* Sr2Al (C2/m): r²SCAN total magnetic moment per atom 0.0 Bohr magnetons per atom
* MnCo6As4 (P-6m2): r2SCAN+SOC MAE/V 0.016 MJ/m³, magnetocrystalline anisotropy (MCA) 0.0020 meV per magnetic atom
* PtTeSe4 (C2/m), Pt_i defect: r2SCAN+rVV10 with HSE06 band edges (remark: further charges may be stable) (2+/+) defect level above the top of the valence band 0.40 eV, (2+/+) defect level below the bottom of the conduction band 0.02 eV, (+/0) defect level above the top of the valence band 0.42 eV, (+/0) defect level below the bottom of the conduction band 0.01 eV
* KGaP4O12 (C2/m), at 300 K: r²SCAN median mean free path of heat carriers 5.3 nm, median velocity of the phonons responsible for heat conduction 2.4 km/s, median relaxation time τ of the heat carriers 2.3 ps
* SrMgAu2Al2 (P-3m1), Au-197 Moessbauer spectrometry: r²SCAN gold quadrupole splitting Δ 1.42 mm/s, electric field gradient V_zz at Au 13.4 ×10²¹ V/m², EFG asymmetry parameter η at the Au site 0.00
* cubic antiperovskite Ca3BiN, V_Bi defect: DD-RSH-CAM (remark: further charges may be stable) (2+/+) defect level above the top of the valence band 0.12 eV, (2+/+) defect level below the bottom of the conduction band 0.96 eV, (+/0) defect level above the top of the valence band 1.08 eV, (+/0) defect level below the bottom of the conduction band 0.00 eV
* K4Al3Si3O12 (P-43n): HSE06 theoretical band gap 0.7 eV
* NaCuO (I4/mmm), p-type transport: HSE06+SOC (remark: The holes are so heavy that they may hop rather than move in bands, which the calculation assumes) S at carrier concentration 1e+18 cm⁻³ and T = 300 K 736 μV K⁻¹, S at carrier concentration 1e+19 cm⁻³ and T = 300 K 538 μV K⁻¹, S at carrier concentration 1e+20 cm⁻³ and T = 300 K 341 μV K⁻¹, S at carrier concentration 1e+21 cm⁻³ and T = 300 K 153 μV K⁻¹